We ran rev-vdW-DF2 on an ordered monolayer of the phosphonic acid C6H6F9O3P (R-PO(OH)2 → RPO3H* + H*, R = 1H,1H,2H,2H-perfluorohexyl, H* on a surface anion) on unmodified AlN (10-10) surface (remark: not checked against measurements; a small difference, which magnifies errors; at one density or more, protons moved, so the layer isn't quite the equation's product) and found that its energy change per molecule added on taking the packing density from 2.16 to 2.59 per nm² (negative if energy is released) is -6.0 eV and its energy change per molecule added on taking the packing density from 2.59 to 3.24 per nm² (negative if energy is released) is -7.6 eV.
When an adatom of H on free-standing monolayer BiOCl is calculated with r2SCAN+rVV10 (remark: the carrier is lower when delocalised; such values missed their lab check), the (−1/−2) thermodynamic transition level above the valence band edge is 3.89 eV, the (−1/−2) thermodynamic transition level below the conduction band edge is -0.70 eV and the (-1/-2) transition level referenced to vacuum is -3.82 eV.
When Ga-site Rh (RhGa) in monoclinic Ga2O3 (octahedral Ga site, neutral, 1e20 defects/cm³) is calculated with PBEsol (partly with r2SCAN force constants) + T-matrix and Boltzmann transport (remark: the same calculation in r2SCAN missed its lab check; the longest shear waves are probably too slow), the avg. phonon-defect scattering rate (ΔM only, f = 1 THz) is 0.022 ns⁻¹.
When the gas-phase dissociation TeH(NHtBu)⁻ (in loosely held pieces) → Te(NHtBu) + H⁻ is calculated with ωB97M-V//ωB97X-D3(BJ) (remark: not checked against measurements), the dissociation energy D_0 is 2.27 eV.